Computed values

Formula  Symmetry  Method  Highest magnetic moment on any atom [μ_B]  net magnetization [T]  Magnitude of the spin polarization at the Fermi level [%]  Energy gain of the FM state over the most stable alternative spin configuration [meV per magnetic atom]
SrTi2Bi2O  P4/mmm  r2SCAN+rVV10  0.49  0.00  0.00  -23